DFT results

La2PtPd (Fm-3m) was studied in DFT (r2SCAN), where its formation enthalpy equals -0.99 eV/atom.
rhombohedral CsRb₂Au₃Bi₂ (R3̄m, no. 166) was studied in PET-OMAD-S+D3(BJ) (machine-learned potential), where its formation enthalpy equals -0.30 eV/atom.